Computed values

r²SCAN+rVV10 gives CsCl5 in C2/m an electron effective mass mn* (density of states) of 3.6 m_e, an effective conduction band density of states (300 K) of 1.7e+20 per cm³, a ΔE to next CB of 0.44 eV, a valence-band hole effective mass of 2.1 m_e, a density of states effective mass of holes of 3.9 m_e and a valence band effective density of states Nv at 300 K of 2e+20 per cm³. r²SCAN+rVV10 predicts that Na2LaBiS4 in P2/m, #10 has a Bi–S nearest-neighbor distance of 2.83 Å, a La–S nearest-neighbor distance of 2.88 Å and a Na–S nearest-neighbor distance of 2.90 Å. r²SCAN + spin-orbit coupling gives C11H14N2O3 in P1 a r2SCAN band gap with spin-orbit coupling of 2.68 eV. r²SCAN+rVV10 predicts that BaZnOTe in P3m1, #156 has a bulk modulus B0 of 50 GPa. DFT (r2SCAN) predicts that Rh2CuZn in Cm, #8 has a N(EF) of 0.90 per eV per atom. DFT (r2SCAN) gives Zr2Mn3Sn in P63/mmc a N_4d(EF) of Zr in states/(eV·Zr atom) of 0.61, a N_3d(EF) of Mn in states/(eV·Mn atom) of 0.37, a N_5s(EF) of Sn in states/(eV·Sn atom) of 0.009 and a N_5p(EF) of Sn in states/(eV·Sn atom) of 0.15. DFT (r2SCAN) gives La2AgAu in Pm, #6 an unscreened intraband plasma energy of 3.54 eV, a smallest eigenvalue of the unscreened plasma frequency tensor of 3.44 eV, a lowest bulk plasmon energy of 11.24 eV, a plasmonic quality factor −ε1/ε2 at 633 nm of 0.86, a fraction of incident sunlight absorbed by an opaque specimen of 38 % and a daylight transmission at 10 nm thickness of 44 %. DFT (r2SCAN) predicts that Zr2RhGa2 in C2/m has a N(EF) of 0.56 per eV per atom.